Computed values

monoclinic LaCrOSe2(010) surface (C2/m, monoclinic), film thickness 5.8 Å
functional: r2SCAN+rVV10
electron affinity (EA): 3.49 eV